DFT (PBEsol) predicts that Sr2CuZn in R3m (remark: without LO-TO splitting) has a highest-frequency Γ mode without LO–TO splitting of 176 1/cm. HSE06 hybrid DFT predicts that Cu2ZnSiSSe3 in Cm (+1.6% (001) biaxial strain) (remark: without LO-TO splitting) has a highest-frequency Γ mode without LO–TO splitting of 465 1/cm. DFT (PBEsol) gives Mn3ZnC in Pm-3m (remark: without LO-TO splitting) a highest-frequency Γ mode without LO–TO splitting of 750 1/cm. PET-MAD-S 1.6 (machine-learned potential) predicts that RbNa2H3 in Immm (+0.75% [001] uniaxial strain) (remark: without LO-TO splitting) has a highest-frequency Γ mode without LO–TO splitting of 888 1/cm.